Simulation summary

formula  space group  system  functional  ΔE$_f$ [eV]
CaNiGa6  P4/mmm  neutral Ga vacancy (9-fold site), 32-atom cell, from the pure elements  r²SCAN  1.25
CuGaSn3O8  Cm  neutral O vacancy (site 2 of 6), 26-atom cell, from the pure elements  r²SCAN  3.10